Calculated properties

[r²SCAN] Ca2FeReO6 (P21/c), (001) surface, ending in 2 O over FeRe: work function = 5.07 eV
[r²SCAN] protactinium(101) slab (I4/mmm), Pa termination above Pa: work function = 3.42 eV
[r²SCAN] YNb2Al4 (I4/mmm), (101) surface, ending in 2 Al over Nb: work function = 4.50 eV
[r²SCAN] Cu3PS2Se2(100) slab (Pmn21), S termination above 2 Cu: work function = 5.77 eV